crystal, case, theory, remark, result
gas-phase reaction CoCp(CO)(CNMe) → CoCp(CNMe) + CO, CNMe: methyl isocyanide, a collision-limit estimate on r2SCAN-D4//PBE0-D3(BJ), not checked against measurements, log10 of an upper bound on the high-pressure rate constant in s⁻¹ at 200 °C -2.7; log10 of an upper bound on the high-pressure rate constant in s⁻¹ at 300 °C 1.0; log10 of an upper bound on the high-pressure rate constant in s⁻¹ at 400 °C 3.5
amorphous In-Ga-Zn-O (In:Ga:Zn = 5:1:3), "O atom (bonded to 4 In; 3.95 Å from the defect) at an O vacancy (charge +2; the missing O was bonded to 4 In; nearest metals In at 2.1 Å, In at 2.4 Å, In at 2.5 Å, In at 2.6 Å and Zn at 3.7 Å)", r²SCAN, "such values missed their lab check; a learned potential made the glass; the sign means little, as η is near 1", ¹⁷O C_Q 2.12 MHz; electric-field-gradient (EFG) asymmetry η 0.94
gas-phase reaction SiMe3Cl + H2O → SiMe2Cl(OH) + CH4, -, ωB97M(2)//PBE0-D3(BJ), not checked against measurements; the barrier from the reactants' complex may be much higher, "Δ‡H (one step, 298 K, from separated reactants) 189.4 kJ/mol"
surface reaction H₂O(ads) + I(ads) → HI(ads) + OH(ads) on Mo(110), -, harmonic transition-state theory on r2SCAN+rVV10//rev-vdW-DF2, the same calculation in rev-vdW-DF2 missed its lab check on barriers, "log10 of the forward rate constant in s⁻¹ at 200 °C, per site at unit coverages -1.4; log10 of the forward rate constant in s⁻¹ at 300 °C, per site at unit coverages 0.9; log10 of the forward rate constant in s⁻¹ at 400 °C, per site at unit coverages 2.5; log10 of the reverse rate coefficient in s⁻¹ per surface site at 300 °C, for unit coverages of the reacting species 10.2"
"Si₀.₅Ge₀.₅(100)-(2×1) with one H per dimer atom, after F substitution of 3.3 H per nm²", 1.23 nm² surface cell, HSE06//r2SCAN+rVV10, one random arrangement of the alloy; r2SCAN+rVV10 missed its lab check on level shifts, "energy of the highest occupied electronic state in the slab's upper half, with the vacuum level at zero -5.97 eV; lowest empty level of the top half of the slab, measured from vacuum -4.25 eV"
hydroxylated bixbyite Y₂O₃(111) substrate with 3.1 × 10¹⁴ bridging OH groups/cm², "surface O atom (bonded to 2 Y, and to Hf of the adsorbate; 0.3 Å above the adsorbate-free surface's top heavy atom) beside the adsorbed product of the step O-H* + HfCl4 → O-HfCl3* + HCl, adsorbed at a surface density of 0.52 × 10¹⁴ per cm²", HSE06 ΔSCF on r2SCAN+rVV10 geometries, "its lab check passed, but had no case like this; the product may have lower forms", "E_B(O 1s) (adsorbate-free surface E_vac = 0, calibrated to one experimental line) 533.12 eV; E_B(O 1s) − E_B(substrate O 1s) 0.31 eV"
gaseous Ru(CO)2(OH2), name: aquadicarbonylruthenium, ωB97M-V//ωB97X-D3(BJ), not checked against measurements, adiabatic electron affinity 0.64 eV
gaseous TiO, name: titanium monoxide, ωB97M-V//ωB97X-D3(BJ), "the singlet is spin-contaminated, so the true gap is probably about twice this", electronic energy difference (singlet minus triplet) 0.17 eV